First-principles data

PBEsol on r2SCAN+rVV10 geometries predicts that a substrate-free ZrO2 film with a thickness of 6 cation layers, cut parallel to the (111) plane of the polar Pca21 crystal (polar axis c, 1 OH⁻ on the positive face and 1 H⁺ on the negative face, with 2 La for Zr and 1 O vacancy per 46 Å² cell, dopants in the outermost cation layer at the negative face) (remark: not checked against measurements; includes a lasting rearrangement of the host; sensitive to the arrangement of H) has a change in vacuum-level offset upon doping (positive-polarization face minus negative-polarization face) of 0.58 eV.